First-principles data

1. TaMo4CN4 (P3m1), neutral Mo vacancy (site 4 of 4), 40-atom cell: DFT (LDA) density of states within about 0.4 eV of the Fermi level 0.439 states/eV per atom
2. La₅Ir₂Sn (No. 69), Pb_Sn, 1 in 4: DFT-PBEsol density of states within about 0.4 eV of the Fermi level 0.945 states/eV per atom
3. InSn3Te4 (P4/mmm), Pb substituting for Sn (site 1 of 2), 1 in 12: HSE12s density of states within about 0.4 eV of the Fermi level 0.210 states/eV per atom
4. Au₂Ag₇Ga₂ (No. 12): HISS density of states within about 0.4 eV of the Fermi level 0.219 states/eV per atom
5. Au2Cu (I4/mmm), Pd substituting for Au, 1 in 18: DFT-PBEsol (remark: doubtful: the cells may differ in a second way, such as a distortion that only some of them made, so their differences needn't come from the stated change) density of states within about 0.4 eV of the Fermi level 0.259 states/eV per atom
6. La₄AsTe₃ (No. 166), neutral V_Te (site 1 of 2), 32-atom cell: r2SCAN+SOC density of states within about 0.4 eV of the Fermi level 0.602 states/eV per atom
7. Y₄FeGa₁₂ (No. 229), neutral Yᵢ, 34-atom cell: DFT-r2SCAN density of states within about 0.4 eV of the Fermi level 0.349 states/eV per atom, spin polarisation near the Fermi level -16.14 %, largest spin moment on one atom 2.002 μB
8. BaAu6Si8 (R-3), Ge substituting for Si (6-fold site), 1 in 16: r2SCAN+SOC density of states within about 0.4 eV of the Fermi level 0.338 states/eV per atom
9. TaIrSi (No. 62): vdW-DF3-opt1 density of states within about 0.4 eV of the Fermi level 0.320 states/eV per atom
10. VPt₄Pd₂ (No. 12), neutral vanadium on the Pt site (next to 3 Pd, 8 Pt and 1 V), 28-atom cell: DFT-r2SCAN density of states within about 0.4 eV of the Fermi level 0.919 states/eV per atom
11. La₄GeAsS₂ (No. 10), neutral V_La (next to 1 As, 2 Ge and 3 S), 32-atom cell: r2SCAN+SOC density of states within about 0.4 eV of the Fermi level 0.293 states/eV per atom
12. Ti₂MnFePt₂Ga₂ (No. 115), Ir_Pt (site 2 of 2), 1 in 8: MS1 density of states within about 0.4 eV of the Fermi level 0.641 states/eV per atom, spin polarisation near the Fermi level -14.89 %, net spin moment of the cell 18.67 μB, largest spin moment on one atom 3.822 μB
13. TaPd (No. 129), Ti_Pd, 1 in 16: r2SCAN+SOC density of states within about 0.4 eV of the Fermi level 0.653 states/eV per atom
14. AgRh₅Se₈ (No. 216), Te_Se (next to 4 Rh), 3.12% Te: vdW-DF3-opt2 density of states within about 0.4 eV of the Fermi level 0.544 states/eV per atom
15. LiIrF6 (R-3), neutral Li-on-Ir antisite, 32-atom cell: DFT-PBEsol density of states within about 0.4 eV of the Fermi level 0.400 states/eV per atom, spin polarisation near the Fermi level -78.51 %, net spin moment of the cell 4 μB, largest spin moment on one atom 1.081 μB
16. HfPd₁₄Ag (No. 123), neutral V_Pd (site 1 of 5), 32-atom cell: mBEEF density of states within about 0.4 eV of the Fermi level 1.012 states/eV per atom